Computed values

- GeSi7Ti4 (space group C2), Si-site Al (site 4 of 5), with 14.3% aluminum: r²SCAN electronic DOS in a window of about ±0.4 eV centered on the Fermi energy 0.407 states/eV per atom